Simulation summary

aluminum telluride (AlTe) in P-3m1, #164 / r2SCAN+rVV10 / average Bader volume of Al 11.4 Å³ / average Bader volume of Te 48.0 Å³
Mg4Ir2InGe in P-6m2 / r2SCAN / average Bader volume of Mg 6.5 Å³ / average Bader volume of Ir 37.6 Å³ / average Bader volume of In 22.6 Å³ / average Bader volume of Ge 22.5 Å³
CsIn(HPO4)2 in P-1 / r2SCAN / average Bader volume of Cs 35.6 Å³ / average Bader volume of In 11.3 Å³ / average Bader volume of H 1.4 Å³ / average Bader volume of P 2.8 Å³ / average Bader volume of O 16.0 Å³
molybdenum cobalt carbide (Mo<sub>3</sub>Co<sub>3</sub>C) in Fd-3m, #227 / r2SCAN / average Bader volume of Mo 13.7 Å³ / average Bader volume of Co 11.4 Å³ / average Bader volume of C 9.2 Å³
Pd16Se7 in I-43m / r2SCAN / average Bader volume of Pd 16.8 Å³ / average Bader volume of Se 18.2 Å³
MoIr<sub>2</sub>Al<sub>8</sub> intermetallic in Immm, #71 / r2SCAN / average Bader volume of Mo 26.7 Å³ / average Bader volume of Ir 37.4 Å³ / average Bader volume of Al 8.0 Å³
CsHgBr2F in P21/m / r2SCAN+rVV10 / average Bader volume of Cs 36.1 Å³ / average Bader volume of Hg 22.5 Å³ / average Bader volume of Br 36.6 Å³ / average Bader volume of F 16.5 Å³
barium zinc molybdenum oxide (Ba<sub>2</sub>ZnMoO<sub>6</sub>) in Fm-3m, #225 / r2SCAN / average Bader volume of Ba 21.1 Å³ / average Bader volume of Zn 8.8 Å³ / average Bader volume of Mo 8.3 Å³ / average Bader volume of O 12.4 Å³
Zr2Ni3AgAl2 in P3m1 / r2SCAN / average Bader volume of Zr 14.0 Å³ / average Bader volume of Ni 18.7 Å³ / average Bader volume of Ag 21.9 Å³ / average Bader volume of Al 9.0 Å³
Sc3S in Cmcm / r2SCAN / average Bader volume of Sc 17.8 Å³ / average Bader volume of S 24.1 Å³
anti-Ruddlesden-Popper Ca<sub>4</sub>OSb<sub>2</sub> / r2SCAN+rVV10 / average Bader volume of Ca 14.3 Å³ / average Bader volume of Sb 51.6 Å³ / average Bader volume of O 16.2 Å³
Er<sub>2</sub>Cu<sub>2</sub>In intermetallic in P4/mbm, #127 / r2SCAN / average Bader volume of Er 16.6 Å³ / average Bader volume of Cu 20.1 Å³ / average Bader volume of In 27.8 Å³